Computed values

cyclo[C(CHC)CH(O)CHCCHCH]_ads → cyclo[C(CHC)CH(O)CHCCCH]_ads + H_ads at the ruthenium (10-11) surface / optB88-vdW//rev-vdW-DF2 (remark: the same calculation in rev-vdW-DF2 missed its lab check) / activation barrier from the adsorbed reactant: 0.75 eV
reaction Mo((CH3)3CN)(N(CH3)2)* → Mo((CH3)3CN)* + N(CH3)2* on Mo(321) / r²SCAN+rVV10//rev-vdW-DF2 (remark: the same calculation in rev-vdW-DF2 missed its lab check; a ligand is bound by another atom than usual) / activation barrier from the adsorbed reactant: 0.89 eV